Calculated properties

As measured, UZr2 (P6/mmm) has a density of 10.3 g/cm³. r2SCAN predicts that UZr2 in P-6m2 has a mass density of 10.10 g/cm³, an E_compound − E_competing phases of 155 meV/atom, a crystal binding energy relative to isolated atoms of 5.46 eV per atom and an electronic density of states at the Fermi level N(EF) of 1.24 per eV per atom.
r2SCAN+rVV10 predicts that KNi2AlO6 in Cmcm has a mass density of 3.66 g/cm³, an E_compound − E_competing phases of -28 meV/atom and a crystal binding energy relative to isolated atoms of 4.95 eV per atom.